Formula; Symmetry; Case; measured; Theory; Remark; Result
Nd3Ni2TaO9; P21/c; -; -; DFT-r2SCAN; -; bulk elastic modulus 168 GPa
Ag2Al7; P-31m; (2-1-11) surface; -; DFT-r2SCAN; -; vacuum work function 4.1 eV
6H-silicon carbide; P6₃mc; -; SiC (3C, F-43m): smallest direct gap 6.0 eV (298 K); G₀W₀@r²SCAN; -; minimum direct G0W0 band gap (r2SCAN starting point) 4.46 eV
2H-BaNiO3; P63/mmc; temperature: 300; -; derived from AMSET without the carriers' screening of phonons (r²SCAN's bands fitted to HSE06's, with spin-orbit coupling), and from the phonons' Boltzmann equation (r²SCAN+U+rVV10); -; ZT_max (n-type, T = 600 K, κph scaled from 300 K) 0.030
triclinic CsLiGa₂S₂Cl₄; P1; temperature: 300; -; Boltzmann equation in PET-MAD, on a structure that the potential relaxed and DFT didn't; -; "off-diagonal share of the lattice thermal conductivity at 300 K in an MLIP-based BTE calculation 20.75 %; fraction of the scattering of heat-carrying phonons arising from four-phonon (4ph) processes at 300 K in a Boltzmann transport calculation with a machine learning interatomic potential (MLIP) 15.6 %; mean free path above which phonons carry half of the heat at 300 K (Boltzmann transport, machine-learned potential) 10.7 nm; a-axis lattice thermal conductivity at 300 K (BTE, machine-learned potential) 0.50 W m-1 K-1; MLIP-BTE κl ∥ b at 300 K 0.52 W m-1 K-1; c-axis lattice thermal conductivity at 300 K from the Boltzmann transport equation with a machine-learned potential 0.68 W m-1 K-1"
rhombohedral Hf₄C₃; R3̄m; nonmagnetic calculation; -; DFT-r2SCAN; -; bulk elastic modulus 187 GPa
orthorhombic Zr₅N₄; Cmmm; (100) surface; -; DFT-r2SCAN; -; surface energy γ 1.6 J m⁻²
monoclinic AgScO₂; P2/c; -; -; DFT-r2SCAN; -; cell volume per atom 14 Å³/atom
orthorhombic CaSn₄Te₅; Imm2; temperature: 600, bands: hse06, carriers: holes, doping: 19; -; strained cells' stresses (r²SCAN+rVV10); -; input longitudinal modulus for the AMSET calculation 75 GPa
TaO(PO4); P4/n; -; -; DD-r²SCANH with spin-orbit coupling; -; DD-r2SCANH minimum direct gap minus fundamental gap 0.51 eV
double perovskite Ca₂AlNbO₆; -; -; -; DFT-HSE06; -; "theoretical direct band gap 5.25 eV; crystallographic density Dx 4.46 g/cm³; energy relative to competing phases -12 meV per atom"
tetragonal Sc₂Sb₃Te; P4mm; -; -; DFT-r2SCAN; -; "shear modulus 18 GPa; elastic modulus 50 GPa"
GeSe2; P21/c; -; GeSe2 (phase not stated): refractive index 2.65 (at 589 nm, least principal value); HSE06, on the structure from r²SCAN+rVV10, of the electrons alone, at long wavelengths; -; "optical birefringence from the HSE06 hybrid functional 0.290; n_HSE06 2.451"
rhombohedral KPrS₂; R3̄m; -; -; an independent-particle absorption spectrum (r²SCAN+rVV10, shifted to HSE06's gap); 4f levels left out; "theoretical offset of the absorption edge above Eg 0.49 eV; birefringence at 589 nm 0.148; refractive index n (λ = 589 nm) 2.28"
rhombohedral MgZr(BO₃)₂; R3̄; -; -; DFT-r2SCAN; -; magnetization M 0.0 μ_B/atom
Zn3TeS2; Cc; -; -; AMSET without the carriers' screening of phonons (r²SCAN's bands fitted to HSE06's, with spin-orbit coupling); -; "p-type carrier mobility at 900 K computed with AMSET 5 cm² V⁻¹ s⁻¹; peak thermoelectric power factor (PF) for holes calculated with AMSET at 900 K 7.3 μW/(cm K²); thermoelectric power from AMSET for 10¹⁹ holes/cm³ at 900 K 466 μV K⁻¹; figure of merit zT at 900 K and optimal hole doping, using an assumed value of κl 0.48; AMSET-calculated p-type mobility at 900 K along the axis with the second-highest mobility 3 cm² V⁻¹ s⁻¹; inverse hole lifetime due to polar phonons in the impurity-free crystal at 900 K 296.7 per ps"
CaAlBS4; Ama2; -; -; DFT-HSE06; -; "HSE06 Raman shift of the most intense line 409 cm⁻¹; dS/dΩ of the strongest Raman line with ω > 50 cm⁻¹ (HSE06) 212.8 10⁻⁹ per cm and steradian; total Raman dS/dΩ (HSE06, non-LO modes with ω > 50 cm⁻¹) 880.9 10⁻⁹ per cm and steradian; fraction of the total integrated Raman intensity in the strongest peak (HSE06) 24 %; maximum phonon frequency ω_max at Γ (HSE06, no NAC) 693 cm⁻¹"
orthorhombic MnGeO₄; Cmmm; temperature: 300, mass of: Mn, mass: 28.1; -; Boltzmann equation in r²SCAN, with Mn's mass set to 28.1; without scattering by spins; "directionally averaged κL at 300 K from the r2SCAN phonon BTE with one element's mass altered 45.40 W m-1 K-1; largest principal value of the r2SCAN BTE lattice thermal conductivity tensor at 300 K with the mass of one element artificially altered 64.07 W m-1 K-1; lattice thermal conductivity along the least conductive direction at 300 K (BTE, r2SCAN, one element's atomic mass modified) 32.53 W m-1 K-1; κL,max/κL,min at 300 K (r²SCAN, BTE, mass of one element modified) 1.97; orientationally averaged lattice thermal conductivity κl at 300 K with monoisotopic elements and mass substitution on one species (Peierls–Boltzmann equation, r2SCAN) 47.21 W m-1 K-1; BTE-calculated LTC along the a axis at 300 K using r2SCAN with one element assigned a different mass 39.61 W m-1 K-1"
rhombohedral cesium hexabromotantalate(V) (CsTaBr₆); R3̄; (101̄1) surface; -; r²SCAN+rVV10; -; surface energy γ 0.2 J m⁻²
orthorhombic PbZn₂Pt₂O₈; Pnnm; -; -; DFT-r2SCAN; -; "shear modulus 54 GPa; elastic modulus 147 GPa"
rhombohedral copper chromium disulfide (CuCrS₂); R3m; -; -; HSE06, on the structure from r²SCAN+rVV10, of the electrons alone, at long wavelengths; -; "n_HSE06 3.039; optical birefringence from the HSE06 hybrid functional 0.039"
rhombohedral Cu₆HfTaTe₇I; R3m; -; -; DFT-r2SCAN; -; "crystallographic density Dx 6.70 g/cm³; energy relative to competing phases 27 meV per atom; cohesive energy per atom 3.81 eV per atom"
orthorhombic ZnGaON; Pmn2₁; nonmagnetic calculation; -; DFT-r2SCAN; -; theoretical direct band gap 1.64 eV
BaPbS3; Pnma; -; -; DFT-r2SCAN; -; magnetization M 0.0 μ_B/atom
hexagonal Tm₅Pb₃Ge; P6₃/mcm; (0001) surface; -; DFT-PBEsol; -; vacuum work function 3.2 eV
orthorhombic InSiAs; Imm2; (010) surface; -; r²SCAN+rVV10; -; surface energy γ 0.7 J m⁻²
tetragonal Sr₃BN₃; P4/mmm; -; -; DFT-r2SCAN; -; "crystallographic density Dx 4.27 g/cm³; energy relative to competing phases -38 meV per atom; cohesive energy per atom 4.82 eV per atom"
CsSiI3; R3m; -; -; r²SCAN+rVV10; without LO-TO splitting; ω_max(Γ) 228 cm⁻¹
cubic radium sulfide (RaS); Fm3̄m; -; density 6.03 g/cm³; DFT-r2SCAN; -; "crystallographic density Dx 5.90 g/cm³; energy relative to competing phases -314 meV per atom; cohesive energy per atom 4.48 eV per atom"
Sb2O3F3; R32; -; -; G₀W₀@r²SCAN; -; "G0W0 band narrowing at the Fermi level (r2SCAN starting point) -3 %; G0W0 occupied bandwidth (r2SCAN starting point) 2.21 eV; Z(EF) from r2SCAN-based G0W0 0.61"
Be2SiTe4; I-4; (103) surface; -; r²SCAN+rVV10; may be polar; surface energy γ 0.6 J m⁻²
AgMg2InS4; Cmmm; -; -; r²SCAN+rVV10; -; magnetization M 0.0 μ_B/atom